Calculated properties

monoclinic Sn3Si3N8 (Pm, #6) by DFT-HSE06 → calculated energy gap 3.03 eV